Computed values

When a missing gallium atom complexed with a missing nitrogen atom (v(Ga)–v(N)) in hexagonal GaN (charge +2, spin 1, about Cs symmetry, nucleus: Ga with 4 N at 1.92 to 1.95 Å, 1.92 Å from the atom with the most spin, mean of 2 alike) is calculated with HSE06 (remark: the isotropic part lacks core polarization), the A_iso(⁶⁹Ga) is -53.2 MHz and the ⁶⁹Ga anisotropic hyperfine parameter b (A∥ = a + 2b) is -0.50 MHz.